Computed values

compound; symmetry; case; functional; remark; result; expt.
Ba₂PdPtTe₂; Pc, no. 7; -; SevenNet-l3i5 (machine-learned potential); -; volume 30.2 Å³ per atom; -
Ba₄Tl₃InP₄; Cm, no. 8; -; PET-OMat-S (machine-learned potential); -; formation energy -0.66 eV per atom; -
LuLi₂GaS₄; I4̄, no. 82; -; r²SCAN; -; electron effective mass 0.67 electron masses; -
Mg₂Mn₅STe₆; R3m, no. 160; at the lattice parameters of Mg₂Zn₅STe₆; PBEsol+DMFT; -; computed band gap 2.21 eV; -
BaCaPtAl; R3m, no. 160; -; mBEEF; -; volume 33.8 Å³ per atom; -
Al3N2P; P3m1; -; HISS; doubtful; computed band gap 0.40 eV; -
RbKBaSrBr₆; R3, no. 146; -; PBEsol; -; "shear modulus (Hill average) 5.03 GPa; Young's modulus (Hill average) 13.72 GPa; elastic constant C11 26.27 GPa; elastic constant C12 16.73 GPa; elastic constant C13 13.35 GPa"; -
Zn2Si2PAs3; C2; -; PET-OMat-S (machine-learned potential); -; volume 21.5 Å³ per atom; -
wurtzite BeS; -; under 3 GPa pressure; TPSS; -; computed smallest direct gap 5.399 eV; -
ZrWSeTe₃; P3m1, no. 156; -; rev-vdW-DF2; doubtful: it includes the strain energy of another functional's geometry; formation energy -0.47 eV per atom; -
cinnabar (HgS); P3₂21, no. 154; -1.6% (112̄0) biaxial strain; r²SCAN+D3(BJ); -; computed smallest direct gap 1.689 eV; unstrained HgS (hexagonal, P3121): band gap = 2.0 eV (300 K)
CdHgS2; Pmc21; -; HSE03; -; computed band gap 1.09 eV; -
K₂CrOCl₅; Cm, no. 8; -; r²SCAN; -; formation energy -1.65 eV per atom; -
TiVSi₂C₄; Pm, no. 6; -; r²SCAN+rVV10; -; volume 11.2 Å³ per atom; -
RuIr5; Cmmm; -; HSE06; -; volume 13.8 Å³ per atom; -
Mg₄ZnS₃Se₂; R3m, no. 160; -1% (0001) biaxial strain; optPBE-vdW; -; "energy relative to the unstrained cell 1.684 meV/atom; mean in-plane stress, positive in tension -1.065 GPa"; -